Simulation summary

Task: estimate the DFT-PBEsol result for Cs₂AgCl (R3m).
Answer: volume 45.4 Å³ per atom

Q: What does DFT-r2SCAN give for RbKBr₂ (Fm3̄m)?
A: The volume is 33.4 Å³ per atom.

Task: estimate the HSE06+D3(BJ) result for InAl₂Te₃ (C2/m).
Answer: electron effective mass 0.33 electron masses

Q: What does r2SCAN+SOC give for RbMg4P2Bi (R-3m)?
A: The hole mass (harmonic mean over directions) is 0.175 m_e.

Task: estimate the SevenNet-l3i5 (machine-learned potential) result for CdHg₅Te₆ (P31m).
Answer: formation energy -0.22 eV per atom

Q: What does DFT-r2SCAN give for KCaYF₆ (P6̄)?
A: The lowest optical phonon at the zone centre (negative if imaginary) is 69.17 cm⁻¹, the mean electronic relative permittivity is 2.327, the long-wavelength refractive index (mean over directions) is 1.526 and the birefringence (extraordinary less ordinary index) is 0.023.

Task: estimate the AM05+U result for Zn₄SSe₂Te (I4̄2m).
Answer: shear modulus (Hill average) 30.14 GPa, Young's modulus (Hill average) 77.59 GPa, elastic constant C11 86.53 GPa, elastic constant C12 47.80 GPa and elastic constant C13 48.21 GPa

Q: What does DFT-HSE06 give for Ag₃Te₂ (P3̄m1)?
A: The calculated band gap is 0.00 eV.

Q: What does PET-OMAD-S+D3(BJ) (machine-learned potential) give for Zn3InAlS6 (R3m) (remark: without LO-TO splitting)?
A: The highest zone-center phonon is 432 cm⁻¹.

Task: estimate the rev-vdW-DF2 result for scheelite-type YVO₄ (-1% (100) biaxial strain).
Answer: energy relative to the unstrained cell 1.599 meV/atom and mean in-plane stress, positive in tension -2.184 GPa

Q: What does DFT-HSE06 give for Ga4AlP4Sb (Imm2) (-3% biaxial strain in the (001) plane, other dimensions held)?
A: The lowest optical phonon at the zone centre (negative if imaginary) is 61.80 cm⁻¹.

Task: estimate the DFT-PBEsol result for Pd₅In (P4/mmm).
Answer: lowest optical phonon at the zone centre (negative if imaginary) 89.45 cm⁻¹

Task: estimate the DFT-PBEsol result for HfSi2C3 (P3m1) (remark: doubtful).
Answer: electron effective mass 0.64 electron masses

Task: estimate the DFT (LDA) result for MgSiSb2 (Cm).
Answer: density of states within about 0.2 eV of the Fermi level 0.110 states/eV per atom

Q: What does OFR2 give for ScPdZn (Cmcm) (remark: doubtful: it includes the strain energy of another functional's geometry)?
A: The formation energy is -0.71 eV per atom.

Q: What does PET-OMAD-S (machine-learned potential) give for NaInS₂ (I4̄2d)?
A: The lowest optical phonon at the zone centre (negative if imaginary) is 75.69 cm⁻¹.

Task: estimate the N12 result for NbZr₃Ti₂N₆ (P3̄m1).
Answer: density of states within about 0.4 eV of the Fermi level 0.393 states/eV per atom

Q: What does SevenNet-0 (machine-learned potential) give for In₃SeS (P2/m)?
A: The formation energy is -0.40 eV per atom.

Task: estimate the PET-OMAD-S (machine-learned potential) result for Rb2NaP (P63/mmc) (+0.75% biaxial strain in the (0001) plane).
Answer: energy relative to the unstrained cell 0.373 meV/atom and mean in-plane stress, positive in tension 0.238 GPa

Task: estimate the DFT-r2SCAN result for BaCdIn₃ (I4̄m2).
Answer: lowest optical phonon at the zone centre (negative if imaginary) 32.90 cm⁻¹

Q: What does r2SCAN+SOC give for HgMoO₄ (C2/c) (-2.4% (100) biaxial strain)?
A: The calculated smallest direct gap is 2.716 eV.

As measured, unstrained SnTe (Fm-3m) has a band gap of 0.18 eV.
Q: What does DFT-HSE06 give for rock-salt SnTe (Fm-3m) (+2% uniaxial strain along [110])?
A: The calculated smallest direct gap is 0.306 eV, the energy relative to the unstrained cell is 6.174 meV/atom and the uniaxial stress, positive in tension is 2.357 GPa.

Q: What does PBEsol+DMFT give for CoNiAg₄ (P4/mmm) (fixed CoNiCu₄ cell)?
A: The largest lasting moment of a d shell in the paramagnet is 0.785 μB, the largest instantaneous moment of a d shell is 1.487 μB and the mass enhancement of the quasiparticles is 2.174.

Q: What does SOGGA11-X give for AgAuCl₄ (C2/c) (+2% (001) biaxial strain)?
A: The calculated band gap is 3.84 eV.